First-principles data

[r2SCAN meta-GGA] gallium interfacial diffusion at the coincidence-lattice interface of Rh(111) against Al-terminated Al2O3(0001) in its α phase, matched at 3:1 surface cells, rotated by 30°, Al2O3 strained by -2.2% and -2.2% (remark: this method missed its lab check; an idealized interface; the cell's two interfaces act on each other across the thin layer): migration barrier of the pair of substitutional Ga and a vacancy on Rh sites (along [-101]) = 1.52 eV, migration barrier of the pair of substitutional Ga and a vacancy on Rh sites (along [1-21]) = 1.52 eV
[RPBE] Ga diffusion along the coincidence interface of Rh(111) with O-terminated α-quartz SiO2(0001), matched at 13:4 surface cells, rotated by 13.9°, SiO2 strained by -1.5% and -1.5% (remark: the same calculation in r2SCAN missed its lab check; an idealized interface): migration barrier of the pair of substitutional Ga and a vacancy on Rh sites (along [-101]) = 2.42 eV, migration barrier of the pair of substitutional Ga and a vacancy on Rh sites (along [1-21]) = 2.42 eV, migration barrier of the Ga interstitial or interstitialcy (along [-101]) = 1.33 eV, migration barrier of the Ga interstitial or interstitialcy (along [1-21]) = 1.33 eV